Simulation summary

In the lab, unstrained TeO2 (P41212) shows an optical gap of 3.5 eV. HSE06@PBE gives γ-TeO2 (+0.75% (001) biaxial strain) a calculated band gap of 4.05 eV.
HSE06@PBE gives Hf3ZrO8 [P-4m2] (+1% biaxial strain in the (100) plane) a calculated smallest direct gap of 6.405 eV.